First-principles data

At the r2SCAN+rVV10 level, the reaction S-H* + TiCl4 → S-TiCl3* + HCl (first ligand exchange) on zinc-blende ZnS(110) with 1 ML of H2S (one per surface Zn), one third dissociated to SH + H (slab model with a 1.22 nm² lateral cell) (remark: the reference surface relaxed to a lower form) shows a QTAIM (Bader) charge of the reacting S atom at the transition state of -0.46 e, a QTAIM (Bader) charge of the reacting H atom at the transition state of 0.34 e, a QTAIM (Bader) charge of the reacting Ti atom at the transition state of 2.02 e and a QTAIM (Bader) charge of the reacting Cl atom at the transition state of -0.49 e. At the DD-r2SCAN level, a complex of a silicon-site vacancy and a carbon-on-silicon antisite defect in 4H-SiC (h and k Si sites, moment 0 μB for q = 0 and 1 μB for q = -1, metastable structure for q = -1) (remark: the spin is unsure; may be a broken-symmetry spin state; such values missed their lab check) shows a Franck–Condon shift dFC in charge state 0, from the geometry of charge state -1 of 0.37 eV, a Huang–Rhys S of the final charge state 0 after a vertical transition at the geometry of charge state -1 of 5.7, an effective phonon frequency ħΩ for charge state 0 in the 0/-1 configuration coordinate diagram of 57 meV, a Franck–Condon shift dFC in charge state -1, from the geometry of charge state 0 of 0.33 eV, a Huang–Rhys S of the final charge state -1 after a vertical transition at the geometry of charge state 0 of 5.1 and an effective phonon frequency ħΩ for charge state -1 in the 0/-1 configuration coordinate diagram of 54 meV. At the ωB97M-V//ωB97X-D3(BJ) level, the gas-phase abstraction reaction between Ir(Me-amd)(CO)2 and NH2 producing Ir(CH3NC(CH2)NCH3)(CO)2 plus NH3 (Me-amd: N,N'-dimethylacetamidinate) shows a κ_Eck at 100 °C for the highest-lying TS of 9.2, a κ_Eck at 200 °C for the highest-lying TS of 3.9, a κ_Eck at 300 °C for the highest-lying TS of 2.5 and a κ_Eck at 400 °C for the highest-lying TS of 1.9. According to r2SCAN ΔSCF on r2SCAN+rVV10 geometries, a surface Si atom (bonded to 2 Si and 3 Ti, and to C of the adsorbate; 0.1 Å below the adsorbate-free surface's top heavy atom; one of 2 alike) beside intact adsorbed CF2 on bare C54-TiSi2(001) (coverage 0.64 per nm²) (remark: its lab check passed, but had no case like this; the thin slab distorts; the surface is metastable, as it has a lower form; at best metastable, as a reacted form is lower) has a BE(Si 2p3/2) relative to the Fermi edge with single-line experimental calibration of 99.26 eV, a Si 2p3/2 chemical shift referenced to the substrate's own Si 2p3/2 line of 0.29 eV, an initial-state contribution to the substrate-referenced silicon 2p3/2 binding-energy shift of 0.26 eV and a core-hole screening contribution to the Si 2p3/2 BE shift relative to the substrate signal of 0.03 eV. According to ωB97M-V//ωB97X-D3(BJ), the formation of Ga(CH3CH)(C2H5)2 and HCl from Ga(C2H5)3 and a free Cl atom via gas-phase abstraction has a heat of reaction ΔH at 298 K of -40.1 kJ/mol, a Gibbs free energy of the products relative to the reactants at 100 °C and 1 bar of -52.4 kJ/mol, a Gibbs free energy of the products relative to the reactants at 200 °C and 1 bar of -55.9 kJ/mol, a Gibbs free energy of the products relative to the reactants at 300 °C and 1 bar of -59.4 kJ/mol and a Gibbs free energy of the products relative to the reactants at 400 °C and 1 bar of -63.0 kJ/mol. At the HSE level, Sc on Hf's site next to interstitial H in monoclinic HfO2 [P21/c] (charge +1, spin 1/2, about C1 symmetry, nucleus: Sc with 7 O at 2.10 to 2.27 Å and 1 H at 2.27 Å, part of the defect, 2.27 Å from the atom with the most spin) shows a spin density integrated over the atom's Voronoi cell of -0.010 electrons, a s contribution to the site's PAW-sphere spin magnetisation of -0.001 electrons, a site-projected net spin of p character (PAW sphere) of -0.002 electrons and a d contribution to the site's PAW-sphere spin magnetisation of -0.010 electrons. At the r2SCAN+rVV10 level, the etch step (*N)2(*NH)Si(OH) + H2O(g) → (*N)2Si(OH)2···*NH2 (H2O adding across the Si-N back bond (to *NH), with a neighbouring group of the surface as the proton's relay) on non-crystalline Si3N4 with surface concentrations [NH2] = 4.3 nm⁻² and [NH] = 4.3 nm⁻² (Si bound before reaction to one O (1.64 Å) and three N (1.71, 1.79 and 1.86 Å), 1.16 nm² in-plane cell) (remark: not checked against measurements; its edge-sharing tetrahedra may be unusually reactive; one patch of a glass that a learned potential made; one site of one small amorphous model; other bonds change too; the surface is metastable, as it has a lower form) shows a reaction energy ΔEr (product relative to isolated reactants) of -2.54 eV. At the ωB97X-D3(BJ) level, the entrance-channel complex of the gas-phase Ta(NH2)Br4 + NH3 → Ta(NH2)2Br3 + HBr protolysis (multiplicity: singlet) shows an entropy relative to the separated reactants at 298 K and 1 bar of -135.7 J/(mol K) and a Hirshfeld group charge Q of the atoms originating from the first reactant of -0.23 e.